DFT results

crystal & system & method & min. d(H–Cu), adsorbate H to surface Cu [Å] & largest adsorption-induced change in Zr-C bond length [Å] & largest adsorption-induced change in C-H bond length [Å] \\
\hline
ZrCp2Me2 adsorbed on bare Cu(111) & non-dissociative adsorption, θ = 1.14 nm⁻² & r²SCAN+rVV10 & 1.97 & 0.040 & 0.022 \\